{"formula": "β-cristobalite-type germanium oxide", "sg": "No. 122", "xc": "Hartree-Fock", "isotropic shear modulus μ (Hill approximation) [GPa]": 25.70, "E_VRH [GPa]": 60.29, "single-crystal elastic constant C11 [GPa]": 80.25, "single-crystal elastic constant C12 [GPa]": -18.58, "single-crystal elastic constant C13 [GPa]": 22.77, "observed": "GeO2 (amorphous): Young's modulus = 43 GPa; GeO2 (amorphous, vitreous): shear modulus = 18.1 GPa (298 K)"}
{"formula": "Ca3YNP2", "sg": "No. 71", "xc": "optPBE-vdW", "isotropic shear modulus μ (Hill approximation) [GPa]": 48.77, "E_VRH [GPa]": 118.5, "polycrystalline Poisson's ratio ν (Hill average)": 0.215, "longitudinal sound speed in the polycrystalline material [km/s]": 6.674, "transverse acoustic velocity v_T in polycrystalline form [km/s]": 4.021}
{"formula": "Fe3MnNi8", "sg": "No. 12", "xc": "MACE-MPA-0 (machine-learned potential)", "isotropic shear modulus μ (Hill approximation) [GPa]": 97.77, "E_VRH [GPa]": 250.4, "polycrystalline Poisson's ratio ν (Hill average)": 0.280, "longitudinal sound speed in the polycrystalline material [km/s]": 6.153, "transverse acoustic velocity v_T in polycrystalline form [km/s]": 3.399, "elastic-constant Debye temperature T_D [K]": 502.2}
{"formula": "Ce4CuIn3", "sg": "No. 123", "xc": "PET-OMat-S (machine-learned potential)", "isotropic shear modulus μ (Hill approximation) [GPa]": 25.29, "E_VRH [GPa]": 63.84, "single-crystal elastic constant C11 [GPa]": 49.53, "single-crystal elastic constant C12 [GPa]": 29.92, "single-crystal elastic constant C13 [GPa]": 47.77, "single-crystal elastic constant C33 [GPa]": 108.3}
{"formula": "Ga3N2As", "sg": "No. 119", "xc": "PET-OMAD-S (machine-learned potential)", "isotropic shear modulus μ (Hill approximation) [GPa]": 51.73, "E_VRH [GPa]": 136.1, "single-crystal elastic constant C11 [GPa]": 168.8, "single-crystal elastic constant C12 [GPa]": 103.8, "single-crystal elastic constant C13 [GPa]": 97.22, "single-crystal elastic constant C33 [GPa]": 173.9}
{"formula": "Ta4V", "sg": "No. 87", "xc": "PET-OMat-S (machine-learned potential)", "isotropic shear modulus μ (Hill approximation) [GPa]": 32.95, "E_VRH [GPa]": 93.28, "single-crystal elastic constant C11 [GPa]": 229.5, "single-crystal elastic constant C12 [GPa]": 165.9, "single-crystal elastic constant C13 [GPa]": 157.0, "single-crystal elastic constant C33 [GPa]": 235.4}
{"formula": "Au7Pb", "sg": "No. 225", "xc": "EAM (force field)", "isotropic shear modulus μ (Hill approximation) [GPa]": 17.81, "E_VRH [GPa]": 51.09, "single-crystal elastic constant C11 [GPa]": 141.1, "single-crystal elastic constant C12 [GPa]": 125.2, "single-crystal elastic constant C44 [GPa]": 30.18, "polycrystalline Poisson's ratio ν (Hill average)": 0.435}
{"formula": "Cd3Zn3Se5Te", "sg": "No. 156", "xc": "PET-MAD-S 1.6 (machine-learned potential)", "isotropic shear modulus μ (Hill approximation) [GPa]": 20.03, "E_VRH [GPa]": 53.10, "single-crystal elastic constant C11 [GPa]": 76.95, "single-crystal elastic constant C12 [GPa]": 37.46, "single-crystal elastic constant C13 [GPa]": 33.13, "single-crystal elastic constant C33 [GPa]": 96.83}
{"formula": "VAl12", "sg": "Im-3", "xc": "PET-OMat-S (machine-learned potential)", "isotropic shear modulus μ (Hill approximation) [GPa]": 42.54, "E_VRH [GPa]": 108.3, "single-crystal elastic constant C11 [GPa]": 132.4, "single-crystal elastic constant C12 [GPa]": 52.99, "single-crystal elastic constant C44 [GPa]": 44.55, "polycrystalline Poisson's ratio ν (Hill average)": 0.273}
{"formula": "ordered Cd0.75Zn0.25S0.25Se0.75", "sg": "No. 156", "xc": "PET-MAD-S 1.6 (machine-learned potential)", "isotropic shear modulus μ (Hill approximation) [GPa]": 17.08, "E_VRH [GPa]": 46.22, "single-crystal elastic constant C11 [GPa]": 72.54, "single-crystal elastic constant C12 [GPa]": 41.11, "single-crystal elastic constant C13 [GPa]": 37.59, "single-crystal elastic constant C33 [GPa]": 96.42}
{"formula": "ordered La2Fe2Al0.5Ga0.5", "sg": "No. 5", "xc": "PET-OMat-S (machine-learned potential)", "isotropic shear modulus μ (Hill approximation) [GPa]": 18.63, "E_VRH [GPa]": 49.09, "polycrystalline Poisson's ratio ν (Hill average)": 0.318, "longitudinal sound speed in the polycrystalline material [km/s]": 3.180, "transverse acoustic velocity v_T in polycrystalline form [km/s]": 1.643, "elastic-constant Debye temperature T_D [K]": 198.3}
{"formula": "Fe2Co2Ni5", "sg": "No. 12", "xc": "MACE-MPA-0 (machine-learned potential)", "isotropic shear modulus μ (Hill approximation) [GPa]": 90.55, "E_VRH [GPa]": 234.5, "polycrystalline Poisson's ratio ν (Hill average)": 0.295, "longitudinal sound speed in the polycrystalline material [km/s]": 6.000, "transverse acoustic velocity v_T in polycrystalline form [km/s]": 3.235, "elastic-constant Debye temperature T_D [K]": 481.2}
{"formula": "LiAgAlInS4", "sg": "No. 82", "xc": "PET-OMat-S (machine-learned potential)", "isotropic shear modulus μ (Hill approximation) [GPa]": 18.48, "E_VRH [GPa]": 49.04, "single-crystal elastic constant C11 [GPa]": 62.48, "single-crystal elastic constant C12 [GPa]": 37.24, "single-crystal elastic constant C13 [GPa]": 40.71, "single-crystal elastic constant C33 [GPa]": 62.42}
{"formula": "Y2HgAl", "sg": "P4/mmm", "case": "on the lattice of Y2ZnAl", "xc": "PET-OMat-S (machine-learned potential)", "isotropic shear modulus μ (Hill approximation) [GPa]": 36.19, "E_VRH [GPa]": 94.52, "single-crystal elastic constant C11 [GPa]": 101.5, "single-crystal elastic constant C12 [GPa]": 67.77, "single-crystal elastic constant C13 [GPa]": 71.76, "single-crystal elastic constant C33 [GPa]": 105.2}
{"formula": "CaMgSb2", "sg": "I4/mmm", "xc": "r²SCAN", "isotropic shear modulus μ (Hill approximation) [GPa]": 27.50, "E_VRH [GPa]": 67.07, "single-crystal elastic constant C11 [GPa]": 92.04, "single-crystal elastic constant C12 [GPa]": 29.72, "single-crystal elastic constant C13 [GPa]": 14.15, "single-crystal elastic constant C33 [GPa]": 66.61}
{"formula": "CuTlTe2", "sg": "No. 115", "xc": "WC", "isotropic shear modulus μ (Hill approximation) [GPa]": 15.24, "E_VRH [GPa]": 40.98, "single-crystal elastic constant C11 [GPa]": 66.43, "single-crystal elastic constant C12 [GPa]": 27.27, "single-crystal elastic constant C13 [GPa]": 38.05, "single-crystal elastic constant C33 [GPa]": 55.68}
{"formula": "Pd4Ag2AlZn", "sg": "No. 123", "xc": "PET-MAD-S 1.6 (machine-learned potential)", "isotropic shear modulus μ (Hill approximation) [GPa]": 47.54, "E_VRH [GPa]": 126.3, "single-crystal elastic constant C11 [GPa]": 179.5, "single-crystal elastic constant C12 [GPa]": 78.23, "single-crystal elastic constant C13 [GPa]": 109.2, "single-crystal elastic constant C33 [GPa]": 151.7}
{"formula": "CsMg2Zn2As3", "sg": "No. 47", "xc": "PET-MAD-S 1.6 (machine-learned potential)", "isotropic shear modulus μ (Hill approximation) [GPa]": 22.50, "E_VRH [GPa]": 55.12, "polycrystalline Poisson's ratio ν (Hill average)": 0.225, "longitudinal sound speed in the polycrystalline material [km/s]": 3.762, "transverse acoustic velocity v_T in polycrystalline form [km/s]": 2.241, "elastic-constant Debye temperature T_D [K]": 253.0}
{"formula": "BeHgGe2As4", "sg": "Aem2", "xc": "PET-OMAD-S (machine-learned potential)", "isotropic shear modulus μ (Hill approximation) [GPa]": 32.62, "E_VRH [GPa]": 83.66, "maximum zone-centre vibrational frequency of the computational cell [cm⁻¹]": 529.9, "energy difference ΔE with respect to the I-42m ordered configuration [meV/atom]": 14.51, "polycrystalline Poisson's ratio ν (Hill average)": 0.282, "longitudinal sound speed in the polycrystalline material [km/s]": 4.196}
{"formula": "Mg2Al2ZnS6", "sg": "C2/m", "xc": "PET-OMat-S (machine-learned potential)", "isotropic shear modulus μ (Hill approximation) [GPa]": 46.03, "E_VRH [GPa]": 110.6, "polycrystalline Poisson's ratio ν (Hill average)": 0.202, "longitudinal sound speed in the polycrystalline material [km/s]": 6.411, "transverse acoustic velocity v_T in polycrystalline form [km/s]": 3.920, "elastic-constant Debye temperature T_D [K]": 490.2}
{"formula": "Au2Ag3", "sg": "No. 10", "xc": "SevenNet-l3i5 (machine-learned potential)", "isotropic shear modulus μ (Hill approximation) [GPa]": 19.93, "E_VRH [GPa]": 56.37, "energy relative to the R-3m phase [meV/atom]": 0.09, "polycrystalline Poisson's ratio ν (Hill average)": 0.414, "longitudinal sound speed in the polycrystalline material [km/s]": 3.219, "transverse acoustic velocity v_T in polycrystalline form [km/s]": 1.230}
{"formula": "La4ScSbSe2", "sg": "P2/m", "case": "on the lattice of La4BiSbSe2", "xc": "SevenNet-l3i5 (machine-learned potential)", "isotropic shear modulus μ (Hill approximation) [GPa]": 15.28, "E_VRH [GPa]": 40.71, "polycrystalline Poisson's ratio ν (Hill average)": 0.333, "longitudinal sound speed in the polycrystalline material [km/s]": 3.273, "transverse acoustic velocity v_T in polycrystalline form [km/s]": 1.640, "elastic-constant Debye temperature T_D [K]": 172.2}
{"formula": "ordered TiS0.5Se0.5Te", "sg": "No. 160", "xc": "rVV10", "isotropic shear modulus μ (Hill approximation) [GPa]": 19.38, "E_VRH [GPa]": 49.52, "single-crystal elastic constant C11 [GPa]": 99.77, "single-crystal elastic constant C12 [GPa]": 35.16, "single-crystal elastic constant C13 [GPa]": 12.93}
{"formula": "SrLi2Pt", "sg": "No. 63", "xc": "PET-OMat-S (machine-learned potential)", "isotropic shear modulus μ (Hill approximation) [GPa]": 20.13, "E_VRH [GPa]": 49.63, "polycrystalline Poisson's ratio ν (Hill average)": 0.233, "longitudinal sound speed in the polycrystalline material [km/s]": 3.283, "transverse acoustic velocity v_T in polycrystalline form [km/s]": 1.937, "elastic-constant Debye temperature T_D [K]": 224.8}
{"formula": "Pd2AuIn4", "sg": "No. 12", "xc": "SevenNet-l3i5 (machine-learned potential)", "isotropic shear modulus μ (Hill approximation) [GPa]": 11.98, "E_VRH [GPa]": 34.08, "polycrystalline Poisson's ratio ν (Hill average)": 0.422, "longitudinal sound speed in the polycrystalline material [km/s]": 3.111, "transverse acoustic velocity v_T in polycrystalline form [km/s]": 1.143, "elastic-constant Debye temperature T_D [K]": 136.9}
{"formula": "Mo2Ni7", "sg": "No. 12", "xc": "EAM (force field)", "remark": "doubtful: it relaxed to a cell whose proportions differ from the given one's by over 8%", "isotropic shear modulus μ (Hill approximation) [GPa]": 60.79, "E_VRH [GPa]": 160.7, "polycrystalline Poisson's ratio ν (Hill average)": 0.322, "longitudinal sound speed in the polycrystalline material [km/s]": 5.038, "transverse acoustic velocity v_T in polycrystalline form [km/s]": 2.582, "elastic-constant Debye temperature T_D [K]": 374.1}
{"formula": "Ta5V2", "sg": "No. 166", "xc": "PET-OMat-S (machine-learned potential)", "isotropic shear modulus μ (Hill approximation) [GPa]": 31.75, "E_VRH [GPa]": 89.96, "single-crystal elastic constant C11 [GPa]": 223.2, "single-crystal elastic constant C12 [GPa]": 156.1, "single-crystal elastic constant C13 [GPa]": 161.9, "single-crystal elastic constant C33 [GPa]": 214.9}
{"formula": "Sc3Ag3MnSe8", "sg": "R-3m", "xc": "PET-OMat-S (machine-learned potential)", "isotropic shear modulus μ (Hill approximation) [GPa]": 8.57, "E_VRH [GPa]": 24.37, "single-crystal elastic constant C11 [GPa]": 85.95, "single-crystal elastic constant C12 [GPa]": 34.33, "single-crystal elastic constant C13 [GPa]": 40.00, "single-crystal elastic constant C33 [GPa]": 66.32}
{"formula": "ordered CsTa0.75Nb0.25O3", "sg": "No. 229", "xc": "SevenNet-0 (machine-learned potential)", "isotropic shear modulus μ (Hill approximation) [GPa]": 113.1, "E_VRH [GPa]": 279.2, "single-crystal elastic constant C11 [GPa]": 339.8, "single-crystal elastic constant C12 [GPa]": 92.59, "single-crystal elastic constant C44 [GPa]": 106.6, "polycrystalline Poisson's ratio ν (Hill average)": 0.234}
{"formula": "Ba2Sc2S5", "sg": "No. 46", "xc": "PET-OMAD-S (machine-learned potential)", "isotropic shear modulus μ (Hill approximation) [GPa]": 21.89, "E_VRH [GPa]": 57.65, "polycrystalline Poisson's ratio ν (Hill average)": 0.317, "longitudinal sound speed in the polycrystalline material [km/s]": 4.734, "transverse acoustic velocity v_T in polycrystalline form [km/s]": 2.452, "elastic-constant Debye temperature T_D [K]": 273.8}
{"formula": "ordered Hg0.75Zn0.25S0.5Te0.5", "sg": "No. 156", "xc": "PBEsol", "isotropic shear modulus μ (Hill approximation) [GPa]": 15.16, "E_VRH [GPa]": 41.38, "single-crystal elastic constant C11 [GPa]": 70.90, "single-crystal elastic constant C12 [GPa]": 41.43, "single-crystal elastic constant C13 [GPa]": 35.50, "single-crystal elastic constant C33 [GPa]": 93.06}
{"formula": "KGaSnS4", "sg": "No. 82", "xc": "PBEsol", "isotropic shear modulus μ (Hill approximation) [GPa]": 9.93, "E_VRH [GPa]": 25.33, "single-crystal elastic constant C11 [GPa]": 42.84, "single-crystal elastic constant C12 [GPa]": 10.04, "single-crystal elastic constant C13 [GPa]": 12.16}